First-principles data

compound	space group	functional	remark	formation energy referenced to the Imm2 phases of AlB₃N₃P and InB₃N₃P [meV atom⁻¹]
AlInB6N6P2	C2	SevenNet-0 (machine-learned potential)	doubtful: it includes the strain energy of another functional's geometry	39.40